Computed values

GFN1-xTB (tight binding) predicts that Ti4SiN3 [P63/mmc, #194] has an elastic tensor component C44 of 72.01 GPa and a Poisson's ratio ν_H in the Hill approximation of 0.320.
PET-OMat-S (machine-learned potential) predicts that CdPb4S5 [I4, #79] has an elastic tensor component C44 of 14.99 GPa, a Poisson's ratio ν_H in the Hill approximation of 0.307, a polycrystalline longitudinal sound velocity of 3.233 km s⁻¹, a polycrystalline transverse sound velocity of 1.707 km s⁻¹ and a θ_D^el of 191.7 K.
PET-OMat-S (machine-learned potential) predicts that Al3Cu2Ni2 [R3m, #160] has an elastic tensor component C44 of 51.85 GPa, a Poisson's ratio ν_H in the Hill approximation of 0.328, a polycrystalline longitudinal sound velocity of 5.581 km s⁻¹, a polycrystalline transverse sound velocity of 2.823 km s⁻¹ and a θ_D^el of 401.0 K.
MACE-MPA-0 (machine-learned potential) predicts that CaNi4Si2 [P42/mnm] has an elastic tensor component C44 of 77.92 GPa, a Poisson's ratio ν_H in the Hill approximation of 0.295, a polycrystalline longitudinal sound velocity of 5.989 km s⁻¹, a polycrystalline transverse sound velocity of 3.232 km s⁻¹ and a θ_D^el of 450.1 K.